Simulation summary

Task: estimate the DFT-r2SCAN result for BaPb2O3 (P-3).
Answer: energy separation to the next band at the valence band maximum 0.92 eV

Q: What does a calculation of effective masses (r2SCAN on HSE06's structure, without spin-orbit coupling) give for cubic Cd4B6O13 (I-43m, cubic)?
A: The energy separation to the next band at the valence band maximum is 0.19 eV.

Q: What does DFT-r2SCAN give for monoclinic NaPtAsSeS (P2_1, monoclinic)?
A: The energy separation to the next band at the valence band maximum is 0.07 eV.

Task: estimate the a calculation of effective masses (r2SCAN on HSE06's structure, without spin-orbit coupling) result for cubic Zn4B6O13 (I-43m, cubic).
Answer: energy separation to the next band at the valence band maximum 0.30 eV